Calculated properties

HSE gives AlCoBe₄ (F-43m, no. 216) a strong-absorption onset (α = 10 μm⁻¹) of 1.197 eV, a reflectance R at λ = 589 nm of 47.77 %, a refractive index at 589 nm of 4.416, an Im(ñ) at 589 nm of 2.119, a refractive index at 193 nm of 2.009 and an Im(ñ) at 193 nm of 2.580.
GGA-PBEsol gives chalcopyrite AlCuS₂ (I-42d, no. 122) a strong-absorption onset (α = 10 μm⁻¹) of 2.971 eV, a reflectance R at λ = 589 nm of 25.00 %, a refractive index at 589 nm of 2.997, an Im(ñ) at 589 nm of 0.089, a refractive index at 193 nm of 3.082 and an Im(ñ) at 193 nm of 1.723. When it is measured, the refractive index is 2.4 (chalcopyrite).
mBEEF gives Ag₄Si₂TeSSe₄ (Pmc2₁, no. 26) (2 + 2 superlattice) a strong-absorption onset (α = 10 μm⁻¹) of 2.350 eV, a reflectance R at λ = 589 nm of 26.39 %, a refractive index at 589 nm of 3.099, an Im(ñ) at 589 nm of 0.197, a refractive index at 193 nm of 1.984 and an Im(ñ) at 193 nm of 1.534.
GGA-PBEsol gives K₆OSeS (P3m1, no. 156) (1 + 1 superlattice) a strong-absorption onset (α = 10 μm⁻¹) of 3.029 eV, a reflectance R at λ = 589 nm of 14.07 %, a refractive index at 589 nm of 2.190, an Im(ñ) at 589 nm of 0.132, a refractive index at 193 nm of 1.210 and an Im(ñ) at 193 nm of 1.274.
HSE gives La₄Se₃S₃ (Pm, no. 6) (1 + 1 superlattice) a strong-absorption onset (α = 10 μm⁻¹) of 2.984 eV, a reflectance R at λ = 589 nm of 25.54 %, a refractive index at 589 nm of 3.041, an Im(ñ) at 589 nm of 0.069, a refractive index at 193 nm of 2.275 and an Im(ñ) at 193 nm of 2.184.
r²SCAN predicts that SnMg₂GeO₆ (Amm2, no. 38) (2 + 2 superlattice) has a strong-absorption onset (α = 10 μm⁻¹) of 4.761 eV, a reflectance R at λ = 589 nm of 10.44 %, a refractive index at 589 nm of 1.954, an Im(ñ) at 589 nm of 0.000, a refractive index at 193 nm of 2.184 and an Im(ñ) at 193 nm of 0.405.
mTASK predicts that Bi₂Cd₂SrBaH₂ (P4mm, no. 99) (1 + 1 superlattice) has a strong-absorption onset (α = 10 μm⁻¹) of 2.473 eV, a reflectance R at λ = 589 nm of 32.52 %, a refractive index at 589 nm of 3.651, a refractive index at 193 nm of 0.748 and an Im(ñ) at 193 nm of 1.816.
GGA-PBEsol gives NaLiSc2S4 (P3m1) (2 + 2 superlattice) a strong-absorption onset (α = 10 μm⁻¹) of 2.427 eV, a reflectance R at λ = 589 nm of 29.27 %, a refractive index at 589 nm of 3.358, an Im(ñ) at 589 nm of 0.007, a refractive index at 193 nm of 1.700 and an Im(ñ) at 193 nm of 1.714.
CAM-B3LYP gives Al₂SeSBrCl (Pm, no. 6) (1 + 1 superlattice) a strong-absorption onset (α = 10 μm⁻¹) of 8.254 eV, a reflectance R at λ = 589 nm of 8.361 %, a refractive index at 589 nm of 1.814, an Im(ñ) at 589 nm of 0.000, a refractive index at 193 nm of 2.075 and an Im(ñ) at 193 nm of 0.000.
r²SCAN predicts that InN (P42/mnm) has a strong-absorption onset (α = 10 μm⁻¹) of 1.996 eV, a reflectance R at λ = 589 nm of 19.71 %, a refractive index at 589 nm of 2.480, an Im(ñ) at 589 nm of 0.494, a refractive index at 193 nm of 1.940 and an Im(ñ) at 193 nm of 0.994. Experiment gives InN (wurtzite, P63mc) a refractive index of 3.12 (at 660 nm).
DD-PBE0 gives B₂AsP (P-4m2, no. 115) (1 + 1 superlattice) a strong-absorption onset (α = 10 μm⁻¹) of 3.990 eV, a reflectance R at λ = 589 nm of 26.24 %, a refractive index at 589 nm of 3.101, an Im(ñ) at 589 nm of 0.013, a refractive index at 193 nm of 4.874 and an Im(ñ) at 193 nm of 3.672.
r²SCANh predicts that TiO₂-II (Pbcn, no. 60) has a strong-absorption onset (α = 10 μm⁻¹) of 4.118 eV, a reflectance R at λ = 589 nm of 19.29 %, a refractive index at 589 nm of 2.566, an Im(ñ) at 589 nm of 0.000, a refractive index at 193 nm of 1.899 and an Im(ñ) at 193 nm of 1.643. Measurements on TiO2 (phase not stated) find a refractive index of 2.5 (powder).
BEEF-vdW gives CdCN₂ (R-3m, no. 166) a strong-absorption onset (α = 10 μm⁻¹) of 3.674 eV, a reflectance R at λ = 589 nm of 15.07 %, a refractive index at 589 nm of 2.269, an Im(ñ) at 589 nm of 0.000, a refractive index at 193 nm of 2.170 and an Im(ñ) at 193 nm of 1.046.
TPSS gives SiGe (P2₁, no. 4) (2 + 2 superlattice) a strong-absorption onset (α = 10 μm⁻¹) of 1.256 eV, a reflectance R at λ = 589 nm of 62.06 %, a refractive index at 589 nm of 6.482, an Im(ñ) at 589 nm of 3.515, a refractive index at 193 nm of 0.737 and an Im(ñ) at 193 nm of 2.674.
r²SCAN predicts that Cu₄Ge₂TeSSe₄ (Cm, no. 8) (1 + 1 superlattice) has a strong-absorption onset (α = 10 μm⁻¹) of 1.077 eV, a reflectance R at λ = 589 nm of 34.42 %, a refractive index at 589 nm of 3.144, an Im(ñ) at 589 nm of 1.416, a refractive index at 193 nm of 2.172 and an Im(ñ) at 193 nm of 1.740.
MS-PBEl predicts that GaLaTeSe (Pm, no. 6) (4 + 4 superlattice) has a strong-absorption onset (α = 10 μm⁻¹) of 1.769 eV, a reflectance R at λ = 589 nm of 44.87 %, a refractive index at 589 nm of 4.699, an Im(ñ) at 589 nm of 1.270, a refractive index at 193 nm of 1.136 and an Im(ñ) at 193 nm of 2.252.